DFT results

| formula | system | theory | C-C distance in the transition state (breaking bond) [Å] | magnitude of the transition state's imaginary frequency (rigid slab) [cm-1] | net Bader charge on the adsorbate in the transition state [e] | zero-point correction to the forward barrier [eV] |
|---|---|---|---|---|---|---|
| surface reaction CCHCHCHCCHCHC_ads → CCHCHCHC_ads + CHCHC_ads on Rh(111) with an I precoverage of 3.0 × 10¹⁴ atoms/cm² | A = 1.01 nm² | rev-vdW-DF2 | 1.98 | 377 | -0.88 | -0.08 |